Relaxed structures from a DFT study of Cu substituting for Al at the coincidence interface of RuAl(110) with Ti(0001)

They can include metastable forms and reference structures, such as a clean host or a free molecule. Learned potentials proposed many of the starting structures, and made any amorphous part.

A slab (Al59CuRu60Ti72, net moment 25.2 μB), relaxed in r2SCAN with the first 38 atoms held:
192
Lattice="8.9482 4.2182 0 -2.9827 12.6547 0 0 0 32.91" pbc="T T F"
Ti -0.05 1.439 13.501
Ti 7.728 8.187 13.545
Ti 4.975 8.47 13.54
Ti 6.72 10.925 13.5
Ti 3.974 11.203 13.536
Ti 5.659 13.474 13.548
Ti 2.778 13.701 13.467
Ti -0.127 13.909 13.457
Ti 6.041 5.853 13.583
Ti 3.259 6.085 13.623
Ti 0.498 6.358 13.594
Ti 2.273 8.807 13.621
Ti -0.477 9.043 13.622
Ti 1.592 3.727 13.684
Ti 1.17 11.446 13.688
Ti -1.696 11.624 13.747
Ti 4.458 3.516 13.753
Ti 4.365 16.001 13.763
Ru 5.856 7.551 15.637
Ru 5.816 11.782 15.647
Ru -0.094 3.385 15.675
Ru -0.136 7.584 15.672
Ru 2.866 7.565 15.673
Ru 2.815 11.728 15.696
Ru 5.859 3.344 15.783
Ru 2.894 3.369 15.753
Ru -0.166 11.747 15.761
Ru 5.826 15.987 15.783
Al 1.38 1.241 15.922
Al 1.354 13.876 15.913
Al 4.407 5.44 16.011
Al 7.379 5.45 15.969
Al 1.424 5.458 16.01
Al -1.681 9.682 16.003
Al 1.304 9.677 16.021
Al 4.324 9.673 15.977
Al 7.343 9.678 15.965
Al 4.301 13.88 15.953
Ti 1.514 2.226 6.514
Ti 7.642 6.664 6.512
Ti 4.827 6.894 6.529
Ti 2.02 7.139 6.536
Ti -0.788 7.38 6.516
Ti 6.491 9.236 6.527
Ti 3.679 9.468 6.525
Ti 0.878 9.715 6.537
Ti -1.932 9.955 6.522
Ti 5.335 11.833 6.499
Ti 2.507 12.065 6.51
Ti -0.309 12.291 6.54
Ti 4.186 14.413 6.516
Ti 1.354 14.652 6.521
Ti 5.996 4.309 6.557
Ti 3.181 4.555 6.561
Ti 0.364 4.792 6.551
Ti 5.827 16.73 6.557
Ti 6.706 10.855 8.742
Ti 3.886 11.09 8.739
Ti 5.563 13.444 8.746
Ti 2.743 13.675 8.74
Ti 0.076 1.483 8.753
Ti 4.55 3.596 8.816
Ti 1.737 3.816 8.803
Ti 6.202 5.93 8.766
Ti 3.379 6.168 8.787
Ti 0.57 6.402 8.778
Ti 7.865 8.263 8.78
Ti 5.051 8.503 8.782
Ti 2.236 8.742 8.796
Ti -0.575 8.983 8.778
Ti 1.071 11.325 8.781
Ti -1.748 11.551 8.807
Ti -0.087 13.907 8.751
Ti 4.378 16.012 8.817
Ti 1.461 2.204 11.225
Ti 7.578 6.627 11.223
Ti 4.793 6.876 11.242
Ti -0.788 7.398 11.222
Ti 6.478 9.269 11.24
Ti 3.678 9.517 11.232
Ti 5.326 11.854 11.19
Ti 2.501 12.059 11.225
Ti 4.211 14.404 11.231
Ti 1.351 14.639 11.217
Ti 5.973 4.266 11.319
Ti 3.151 4.512 11.322
Ti 0.347 4.783 11.287
Ti 2.004 7.145 11.266
Ti 0.887 9.748 11.263
Ti -1.914 9.953 11.252
Ti -0.304 12.259 11.271
Ti 5.827 16.691 11.3
Al 7.342 7.564 17.95
Ru -0.113 1.239 17.971
Al 1.373 3.344 17.969
Al 4.359 3.338 17.994
Ru -0.125 5.448 17.989
Ru 2.873 5.449 18.01
Ru 5.862 5.454 17.997
Al -1.635 7.555 17.955
Al 1.362 7.558 17.96
Al 4.358 7.561 17.952
Ru -0.149 9.664 18.012
Ru 2.851 9.665 18
Ru 5.838 9.666 17.981
Al -1.63 11.776 17.997
Al 1.355 11.772 17.974
Al 4.331 11.77 17.954
Ru -0.127 13.885 17.954
Ru 2.841 13.876 17.964
Ru 5.812 13.877 17.99
Al 4.347 15.993 18.003
Al 1.371 1.23 20.087
Ru -0.122 3.339 20.083
Ru 2.858 3.339 20.093
Ru 5.841 3.337 20.105
Al 1.362 5.45 20.108
Al 4.358 5.45 20.11
Al 7.342 5.451 20.106
Ru -0.132 7.556 20.075
Ru 2.858 7.557 20.075
Ru 5.844 7.559 20.075
Al -1.633 9.664 20.11
Al 1.363 9.664 20.112
Al 4.348 9.666 20.11
Al 7.329 9.666 20.107
Ru -0.131 11.774 20.094
Ru 2.849 11.775 20.087
Ru 5.83 11.774 20.078
Al 1.359 13.884 20.086
Al 4.333 13.881 20.103
Ru 5.834 15.993 20.104
Ru -0.116 1.223 22.207
Al 1.368 3.34 22.199
Al 4.35 3.341 22.212
Ru -0.127 5.449 22.218
Ru 5.837 5.442 22.209
Ru 2.854 5.45 22.208
Al -1.623 7.558 22.186
Al 1.363 7.558 22.183
Al 4.351 7.557 22.185
Al 7.332 7.555 22.187
Ru -0.128 9.664 22.209
Ru 2.854 9.666 22.219
Ru 5.838 9.667 22.22
Al -1.623 11.774 22.213
Al 1.359 11.775 22.2
Al 4.343 11.778 22.189
Ru -0.128 13.885 22.2
Ru 2.843 13.893 22.207
Ru 5.837 13.892 22.209
Al 4.346 15.994 22.231
Al 1.384 1.241 24.296
Ru -0.117 3.343 24.296
Ru 2.871 3.345 24.31
Al 1.372 5.448 24.318
Al 4.333 5.461 24.291
Al 7.338 5.466 24.26
Ru -0.126 7.553 24.289
Ru 2.852 7.563 24.289
Ru 5.839 7.559 24.293
Al -1.607 9.656 24.292
Al 1.354 9.668 24.319
Al 4.344 9.667 24.322
Al 7.331 9.668 24.322
Ru -0.145 11.771 24.31
Ru 2.844 11.773 24.297
Ru 5.836 11.775 24.294
Al 1.342 13.876 24.297
Al 4.337 13.869 24.261
Ru 5.848 3.344 24.389
Ru 5.827 15.991 24.389
Ru 5.87 5.45 26.35
Ru 5.805 13.884 26.35
Ru -0.147 1.231 26.356
Al 4.341 3.339 26.439
Al 1.368 3.35 26.383
Ru -0.115 5.46 26.413
Ru 2.876 5.454 26.412
Al -1.624 7.549 26.377
Al 1.363 7.558 26.378
Al 4.351 7.567 26.377
Al 7.338 7.586 26.366
Ru -0.149 9.661 26.412
Ru 2.842 9.655 26.413
Ru 5.838 9.666 26.414
Al 4.337 11.747 26.366
Al -1.615 11.776 26.44
Al 1.358 11.765 26.383
Ru -0.128 13.885 26.415
Ru 2.873 13.884 26.356
Cu 4.346 15.994 26.473

A slab (Al59CuRu60Ti72, net moment 23.4 μB), relaxed in r2SCAN with the first 38 atoms held:
192
Lattice="8.9482 4.2182 0 -2.9827 12.6547 0 0 0 32.91" pbc="T T F"
Ti -0.05 1.439 13.501
Ti 7.728 8.187 13.545
Ti 4.975 8.47 13.54
Ti 6.72 10.925 13.5
Ti 3.974 11.203 13.536
Ti 5.659 13.474 13.548
Ti 2.778 13.701 13.467
Ti -0.127 13.909 13.457
Ti 6.041 5.853 13.583
Ti 3.259 6.085 13.623
Ti 0.498 6.358 13.594
Ti 2.273 8.807 13.621
Ti -0.477 9.043 13.622
Ti 1.592 3.727 13.684
Ti 1.17 11.446 13.688
Ti -1.696 11.624 13.747
Ti 4.458 3.516 13.753
Ti 4.365 16.001 13.763
Ru 5.856 7.551 15.637
Ru 5.816 11.782 15.647
Ru -0.094 3.385 15.675
Ru -0.136 7.584 15.672
Ru 2.866 7.565 15.673
Ru 2.815 11.728 15.696
Ru 5.859 3.344 15.783
Ru 2.894 3.369 15.753
Ru -0.166 11.747 15.761
Ru 5.826 15.987 15.783
Al 1.38 1.241 15.922
Al 1.354 13.876 15.913
Al 4.407 5.44 16.011
Al 7.379 5.45 15.969
Al 1.424 5.458 16.01
Al -1.681 9.682 16.003
Al 1.304 9.677 16.021
Al 4.324 9.673 15.977
Al 7.343 9.678 15.965
Al 4.301 13.88 15.953
Ti 1.516 2.206 6.515
Ti 7.644 6.644 6.514
Ti 4.829 6.873 6.531
Ti 2.022 7.119 6.537
Ti -0.786 7.36 6.516
Ti 6.493 9.216 6.527
Ti 3.681 9.448 6.526
Ti 0.881 9.695 6.538
Ti -1.93 9.935 6.523
Ti 5.338 11.813 6.5
Ti 2.509 12.046 6.511
Ti -0.307 12.271 6.541
Ti 4.189 14.393 6.516
Ti 1.356 14.632 6.522
Ti 5.998 4.288 6.558
Ti 3.182 4.535 6.563
Ti 0.365 4.772 6.552
Ti 5.829 16.709 6.559
Ti 6.708 10.837 8.742
Ti 3.889 11.072 8.738
Ti 5.565 13.427 8.745
Ti 2.745 13.658 8.74
Ti 0.077 1.465 8.753
Ti 4.551 3.579 8.816
Ti 1.738 3.799 8.803
Ti 6.203 5.912 8.767
Ti 3.38 6.15 8.788
Ti 0.571 6.385 8.779
Ti 7.866 8.246 8.78
Ti 5.052 8.486 8.782
Ti 2.238 8.724 8.797
Ti -0.573 8.965 8.778
Ti 1.073 11.308 8.781
Ti -1.745 11.534 8.808
Ti -0.086 13.889 8.751
Ti 4.38 15.994 8.818
Ti 1.462 2.197 11.226
Ti 7.578 6.619 11.224
Ti 4.794 6.868 11.242
Ti -0.788 7.39 11.222
Ti 6.478 9.262 11.24
Ti 3.678 9.509 11.232
Ti 5.326 11.847 11.19
Ti 2.502 12.051 11.225
Ti 4.213 14.397 11.231
Ti 1.352 14.631 11.218
Ti 5.974 4.258 11.321
Ti 3.151 4.505 11.323
Ti 0.346 4.777 11.288
Ti 2.005 7.137 11.267
Ti 0.887 9.74 11.263
Ti -1.913 9.946 11.252
Ti -0.302 12.252 11.273
Ti 5.828 16.684 11.301
Al 7.341 7.563 17.947
Ru -0.112 1.24 17.972
Al 1.374 3.344 17.969
Al 4.355 3.334 17.992
Ru -0.124 5.45 17.989
Ru 2.874 5.451 18.012
Ru 5.861 5.452 17.998
Al -1.634 7.554 17.953
Al 1.362 7.556 17.963
Al 4.356 7.56 17.95
Ru -0.149 9.662 18.01
Ru 2.852 9.664 17.998
Ru 5.839 9.665 17.979
Al -1.627 11.775 17.993
Al 1.354 11.771 17.974
Al 4.333 11.768 17.95
Ru -0.128 13.882 17.957
Ru 2.84 13.871 17.966
Ru 5.813 13.875 17.99
Al 4.347 15.991 17.998
Al 1.372 1.228 20.093
Ru -0.124 3.34 20.081
Ru 2.856 3.337 20.093
Ru 5.838 3.334 20.094
Al 4.356 5.449 20.114
Al 7.341 5.448 20.104
Al 1.363 5.451 20.114
Ru -0.135 7.558 20.078
Ru 2.861 7.559 20.078
Ru 5.844 7.558 20.073
Al -1.632 9.662 20.113
Al 1.36 9.661 20.105
Al 4.348 9.662 20.106
Al 7.331 9.666 20.1
Ru -0.131 11.768 20.092
Ru 2.854 11.766 20.085
Ru 5.83 11.771 20.077
Al 1.36 13.879 20.096
Al 4.331 13.879 20.098
Ru 5.837 15.991 20.092
Ru -0.123 1.229 22.208
Al 1.361 3.341 22.191
Al 4.348 3.333 22.195
Ru -0.137 5.449 22.219
Ru 2.861 5.449 22.22
Ru 5.84 5.448 22.211
Al 1.362 7.546 22.186
Al -1.622 7.561 22.188
Al 4.348 7.56 22.187
Al 7.329 7.554 22.188
Ru -0.106 9.662 22.227
Ru 2.831 9.662 22.226
Ru 5.839 9.665 22.205
Al -1.617 11.768 22.197
Al 1.364 11.781 22.195
Al 4.343 11.767 22.192
Ru -0.133 13.881 22.214
Ru 2.86 13.879 22.215
Ru 5.832 13.881 22.205
Al 4.348 15.993 22.197
Al 1.358 1.234 24.311
Ru -0.131 3.342 24.293
Ru 2.855 3.338 24.292
Ru 5.841 3.334 24.295
Al 4.354 5.441 24.314
Al 7.331 5.447 24.307
Al 1.362 5.454 24.307
Ru 5.837 7.548 24.29
Ru -0.125 7.575 24.296
Ru 2.85 7.573 24.297
Al -1.642 9.666 24.296
Cu 1.363 9.663 24.324
Al 4.366 9.662 24.297
Al 7.321 9.663 24.32
Ru -0.123 11.756 24.304
Ru 2.849 11.753 24.302
Ru 5.836 11.772 24.288
Al 1.365 13.877 24.304
Al 4.352 13.884 24.318
Ru 5.839 16 24.294
Ru -0.137 1.23 26.406
Al 1.364 3.328 26.375
Al 4.346 3.347 26.376
Ru 5.85 5.445 26.407
Ru -0.117 5.453 26.398
Ru 2.847 5.452 26.394
Al -1.631 7.541 26.379
Al 4.356 7.544 26.38
Al 1.363 7.577 26.382
Al 7.329 7.57 26.378
Ru -0.152 9.662 26.368
Ru 2.878 9.662 26.369
Ru 5.822 9.662 26.413
Al 1.363 11.748 26.389
Al -1.629 11.782 26.387
Al 4.356 11.786 26.382
Ru -0.119 13.877 26.391
Ru 2.841 13.875 26.396
Ru 5.851 13.882 26.413
Al 4.347 15.976 26.381

A slab (Al59CuRu60Ti72, net moment 23.2 μB), relaxed in r2SCAN with the first 38 atoms held:
192
Lattice="8.9482 4.2182 0 -2.9827 12.6547 0 0 0 32.91" pbc="T T F"
Ti -0.05 1.439 13.501
Ti 7.728 8.187 13.545
Ti 4.975 8.47 13.54
Ti 6.72 10.925 13.5
Ti 3.974 11.203 13.536
Ti 5.659 13.474 13.548
Ti 2.778 13.701 13.467
Ti -0.127 13.909 13.457
Ti 6.041 5.853 13.583
Ti 3.259 6.085 13.623
Ti 0.498 6.358 13.594
Ti 2.273 8.807 13.621
Ti -0.477 9.043 13.622
Ti 1.592 3.727 13.684
Ti 1.17 11.446 13.688
Ti -1.696 11.624 13.747
Ti 4.458 3.516 13.753
Ti 4.365 16.001 13.763
Ru 5.856 7.551 15.637
Ru 5.816 11.782 15.647
Ru -0.094 3.385 15.675
Ru -0.136 7.584 15.672
Ru 2.866 7.565 15.673
Ru 2.815 11.728 15.696
Ru 5.859 3.344 15.783
Ru 2.894 3.369 15.753
Ru -0.166 11.747 15.761
Ru 5.826 15.987 15.783
Al 1.38 1.241 15.922
Al 1.354 13.876 15.913
Al 4.407 5.44 16.011
Al 7.379 5.45 15.969
Al 1.424 5.458 16.01
Al -1.681 9.682 16.003
Al 1.304 9.677 16.021
Al 4.324 9.673 15.977
Al 7.343 9.678 15.965
Al 4.301 13.88 15.953
Cu 7.373 4.202 4.714
Ti 7.637 6.577 6.395
Ti 4.199 14.5 6.419
Ti 1.487 2.21 6.502
Ti 3.186 4.526 6.532
Ti 0.356 4.763 6.537
Ti 4.849 6.872 6.498
Ti -0.793 7.359 6.486
Ti 6.486 9.2 6.531
Ti 3.684 9.465 6.514
Ti 0.888 9.701 6.543
Ti -1.936 9.969 6.487
Ti 5.331 11.849 6.493
Ti 2.531 12.078 6.503
Ti -0.299 12.258 6.507
Ti 1.361 14.659 6.51
Ti 2.035 7.12 6.552
Ti 5.956 4.295 6.708
Ti 5.871 16.712 6.677
Ti 7.865 8.227 8.742
Ti 6.702 10.842 8.722
Ti 3.888 11.076 8.731
Ti 5.553 13.461 8.713
Ti 2.768 13.69 8.707
Ti -0.103 13.873 8.716
Ti 0.059 1.503 8.781
Ti 1.744 3.82 8.795
Ti 6.224 5.962 8.789
Ti 3.409 6.129 8.765
Ti 0.558 6.386 8.764
Ti 5.026 8.488 8.782
Ti 2.239 8.727 8.8
Ti -0.59 8.959 8.754
Ti 1.089 11.33 8.769
Ti 4.498 3.563 8.887
Ti -1.7 11.519 8.851
Ti 4.382 15.991 8.887
Ti 1.476 2.202 11.221
Ti 7.581 6.629 11.214
Ti 4.785 6.868 11.243
Ti -0.786 7.39 11.215
Ti 6.477 9.258 11.232
Ti 3.675 9.515 11.231
Ti -1.92 9.937 11.246
Ti 5.329 11.845 11.183
Ti 2.507 12.05 11.225
Ti 4.209 14.391 11.222
Ti 1.353 14.618 11.214
Ti 5.975 4.265 11.342
Ti 3.144 4.515 11.326
Ti 0.338 4.772 11.28
Ti 2.004 7.135 11.265
Ti 0.879 9.742 11.254
Ti -0.297 12.253 11.274
Ti 5.833 16.689 11.319
Ru -0.113 1.238 17.97
Al 1.374 3.343 17.972
Al 4.359 3.337 17.995
Ru -0.125 5.447 17.99
Ru 2.873 5.448 18.009
Ru 5.862 5.453 17.994
Al -1.635 7.554 17.956
Al 1.362 7.557 17.961
Al 4.358 7.56 17.953
Al 7.342 7.562 17.951
Ru -0.148 9.663 18.011
Ru 2.851 9.664 18.002
Ru 5.838 9.665 17.982
Al -1.631 11.775 17.997
Al 1.353 11.771 17.976
Al 4.331 11.769 17.955
Ru -0.127 13.884 17.953
Ru 2.841 13.874 17.963
Ru 5.812 13.876 17.988
Al 4.347 15.992 18.006
Al 1.374 1.229 20.082
Ru -0.123 3.336 20.083
Ru 2.862 3.338 20.098
Ru 5.836 3.335 20.107
Al 1.362 5.446 20.11
Al 4.355 5.449 20.105
Al 7.34 5.445 20.104
Ru -0.13 7.552 20.078
Ru 2.855 7.556 20.078
Ru 5.844 7.556 20.075
Al -1.63 9.659 20.104
Al 1.362 9.662 20.114
Al 4.349 9.662 20.112
Al 7.327 9.664 20.109
Ru -0.135 11.77 20.1
Ru 2.85 11.772 20.087
Ru 5.83 11.771 20.078
Al 1.355 13.88 20.08
Al 4.334 13.882 20.101
Ru 5.839 15.991 20.107
Ru -0.106 1.216 22.197
Al 1.368 3.338 22.199
Al 4.359 3.337 22.239
Ru -0.128 5.446 22.22
Ru 2.856 5.447 22.21
Ru 5.824 5.433 22.202
Al -1.622 7.554 22.187
Al 1.363 7.555 22.189
Al 4.348 7.555 22.186
Al 7.329 7.552 22.183
Ru -0.13 9.662 22.212
Ru 2.855 9.662 22.221
Ru 5.838 9.664 22.223
Al -1.632 11.772 22.239
Al 1.358 11.77 22.201
Al 4.346 11.775 22.185
Ru -0.128 13.882 22.2
Ru 2.832 13.893 22.197
Ru 5.85 13.894 22.202
Al 4.346 15.991 22.224
Al 7.336 5.497 24.177
Al 4.339 13.83 24.177
Al 1.397 1.238 24.303
Ru -0.12 3.336 24.294
Ru 2.865 3.343 24.313
Al 1.368 5.443 24.319
Al 4.319 5.457 24.304
Ru -0.129 7.546 24.297
Ru 2.855 7.562 24.297
Ru 5.834 7.552 24.296
Al -1.594 9.651 24.305
Al 1.357 9.665 24.319
Al 4.348 9.663 24.323
Al 7.327 9.663 24.323
Ru -0.139 11.765 24.314
Ru 2.846 11.772 24.295
Ru 5.84 11.774 24.296
Al 1.329 13.871 24.303
Ru 5.888 3.338 24.493
Ru 5.786 15.989 24.493
Ru -0.248 1.104 26.293
Ru 5.973 5.325 26.29
Al 7.337 7.588 26.346
Al 4.337 11.736 26.346
Ru 2.974 14.003 26.293
Ru 5.701 13.999 26.291
Al 1.313 3.292 26.378
Ru 2.829 5.443 26.42
Ru -0.132 5.467 26.414
Al 4.383 7.494 26.38
Al -1.657 7.613 26.381
Al 1.363 7.554 26.377
Ru 2.859 9.639 26.414
Ru -0.103 9.664 26.421
Ru 5.837 9.662 26.42
Al 1.413 11.814 26.378
Ru -0.129 13.88 26.43
Al 4.235 3.346 26.479
Al -1.51 11.76 26.48

A slab (Al59CuRu60Ti72, net moment 23.4 μB), relaxed in r2SCAN with the first 38 atoms held:
192
Lattice="8.9482 4.2182 0 -2.9827 12.6547 0 0 0 32.91" pbc="T T F"
Ti -0.05 1.439 13.501
Ti 7.728 8.187 13.545
Ti 4.975 8.47 13.54
Ti 6.72 10.925 13.5
Ti 3.974 11.203 13.536
Ti 5.659 13.474 13.548
Ti 2.778 13.701 13.467
Ti -0.127 13.909 13.457
Ti 6.041 5.853 13.583
Ti 3.259 6.085 13.623
Ti 0.498 6.358 13.594
Ti 2.273 8.807 13.621
Ti -0.477 9.043 13.622
Ti 1.592 3.727 13.684
Ti 1.17 11.446 13.688
Ti -1.696 11.624 13.747
Ti 4.458 3.516 13.753
Ti 4.365 16.001 13.763
Ru 5.856 7.551 15.637
Ru 5.816 11.782 15.647
Ru -0.094 3.385 15.675
Ru -0.136 7.584 15.672
Ru 2.866 7.565 15.673
Ru 2.815 11.728 15.696
Ru 5.859 3.344 15.783
Ru 2.894 3.369 15.753
Ru -0.166 11.747 15.761
Ru 5.826 15.987 15.783
Al 1.38 1.241 15.922
Al 1.354 13.876 15.913
Al 4.407 5.44 16.011
Al 7.379 5.45 15.969
Al 1.424 5.458 16.01
Al -1.681 9.682 16.003
Al 1.304 9.677 16.021
Al 4.324 9.673 15.977
Al 7.343 9.678 15.965
Al 4.301 13.88 15.953
Cu 4.368 5.362 4.728
Ti 2.091 7.074 6.423
Ti 1.504 2.226 6.493
Ti 5.981 4.305 6.543
Ti 0.369 4.758 6.549
Ti 7.611 6.628 6.469
Ti -0.747 7.371 6.51
Ti 6.486 9.234 6.5
Ti 3.698 9.453 6.507
Ti 0.895 9.684 6.536
Ti -1.915 9.941 6.521
Ti 5.348 11.828 6.503
Ti 2.506 12.062 6.487
Ti -0.299 12.29 6.545
Ti 4.189 14.415 6.508
Ti 1.36 14.686 6.456
Ti 5.82 16.704 6.547
Ti 4.836 6.912 6.641
Ti 3.148 4.52 6.699
Ti 0.081 1.471 8.729
Ti 0.606 6.392 8.741
Ti 7.838 8.243 8.749
Ti 6.734 10.845 8.726
Ti 3.877 11.084 8.725
Ti 5.561 13.444 8.741
Ti 2.732 13.665 8.713
Ti -0.073 13.929 8.72
Ti 4.575 3.578 8.848
Ti 6.215 5.9 8.793
Ti 3.368 6.165 8.85
Ti 5.067 8.55 8.828
Ti 2.251 8.696 8.752
Ti -0.573 8.975 8.784
Ti 1.08 11.305 8.77
Ti -1.745 11.55 8.802
Ti 4.385 16.001 8.826
Ti 1.692 3.778 8.873
Ti 1.464 2.184 11.226
Ti 7.593 6.631 11.215
Ti -0.785 7.398 11.222
Ti 6.485 9.271 11.242
Ti 3.669 9.513 11.226
Ti -1.917 9.951 11.247
Ti 5.33 11.844 11.181
Ti 2.503 12.058 11.221
Ti 4.205 14.395 11.223
Ti 1.35 14.629 11.21
Ti 5.976 4.266 11.323
Ti 3.154 4.506 11.343
Ti 0.343 4.787 11.287
Ti 4.801 6.874 11.258
Ti 2.002 7.143 11.252
Ti 0.892 9.745 11.261
Ti -0.302 12.252 11.268
Ti 5.824 16.686 11.298
Ru -0.113 1.239 17.969
Al 1.374 3.343 17.972
Al 4.359 3.337 17.995
Ru -0.125 5.448 17.99
Ru 2.873 5.448 18.009
Ru 5.862 5.453 17.995
Al -1.635 7.554 17.956
Al 1.362 7.557 17.961
Al 4.358 7.56 17.953
Al 7.342 7.563 17.951
Ru -0.148 9.663 18.011
Ru 2.851 9.664 18.001
Ru 5.839 9.665 17.982
Al -1.63 11.775 17.997
Al 1.354 11.771 17.977
Al 4.332 11.77 17.955
Ru -0.127 13.884 17.953
Ru 2.841 13.874 17.962
Ru 5.813 13.876 17.988
Al 4.347 15.992 18.006
Al 1.374 1.23 20.082
Ru -0.123 3.337 20.083
Ru 2.862 3.339 20.099
Ru 5.837 3.336 20.107
Al 1.362 5.447 20.11
Al 7.34 5.447 20.104
Al 4.355 5.451 20.105
Ru -0.13 7.553 20.078
Ru 2.856 7.557 20.078
Ru 5.844 7.557 20.075
Al -1.63 9.66 20.104
Al 1.363 9.664 20.114
Al 4.349 9.664 20.112
Al 7.327 9.666 20.109
Ru -0.134 11.771 20.1
Ru 2.85 11.774 20.087
Ru 5.83 11.772 20.078
Al 1.355 13.881 20.08
Al 4.334 13.883 20.101
Ru 5.839 15.992 20.107
Ru -0.106 1.217 22.197
Al 1.368 3.34 22.199
Al 4.359 3.339 22.239
Ru -0.128 5.448 22.22
Ru 2.856 5.448 22.211
Ru 5.824 5.435 22.202
Al -1.621 7.556 22.187
Al 1.363 7.556 22.189
Al 4.348 7.557 22.186
Al 7.33 7.554 22.183
Ru -0.13 9.664 22.212
Ru 2.855 9.664 22.221
Ru 5.838 9.665 22.223
Al -1.632 11.773 22.239
Al 1.358 11.772 22.201
Al 4.346 11.777 22.185
Ru -0.128 13.883 22.2
Ru 2.833 13.895 22.197
Ru 5.85 13.896 22.202
Al 4.346 15.992 22.224
Al 7.336 5.499 24.177
Al 4.339 13.832 24.177
Al 1.397 1.24 24.303
Ru -0.12 3.338 24.295
Ru 2.865 3.346 24.313
Al 1.369 5.445 24.319
Al 4.32 5.459 24.305
Ru -0.129 7.548 24.297
Ru 2.855 7.564 24.297
Ru 5.834 7.554 24.296
Al -1.594 9.654 24.305
Al 1.358 9.667 24.319
Al 4.348 9.665 24.323
Al 7.327 9.665 24.323
Ru -0.139 11.767 24.314
Ru 2.846 11.774 24.295
Ru 5.841 11.776 24.296
Al 1.33 13.873 24.303
Ru 5.889 3.341 24.493
Ru 5.786 15.992 24.493
Ru -0.248 1.106 26.293
Ru 5.973 5.328 26.29
Al 7.337 7.591 26.346
Al 4.338 11.739 26.346
Ru 2.975 14.006 26.293
Ru 5.702 14.001 26.291
Al 1.313 3.295 26.378
Ru 2.829 5.446 26.421
Ru -0.132 5.47 26.414
Al 4.384 7.496 26.38
Al -1.657 7.616 26.381
Al 1.363 7.556 26.377
Ru 2.859 9.642 26.414
Ru -0.103 9.667 26.421
Ru 5.838 9.665 26.419
Al 1.413 11.817 26.378
Ru -0.128 13.883 26.43
Al 4.235 3.349 26.48
Al -1.509 11.763 26.48
